Calculated properties

gas-phase reaction BrF3 → BrF2 + F by PBE0-D3(BJ) → length of the Br-F bond to the dissociating ligand before dissociation 1.810 Å, Σ(Wiberg-Mayer bond orders) to the leaving ligand 0.57, reciprocal of the compliance constant of the bond that breaks 323 N/m, Q_Bader(L), L = leaving ligand, reactant geometry -0.57 e, vertical electronic dissociation energy (unrelaxed fragments) 322 kJ mol⁻¹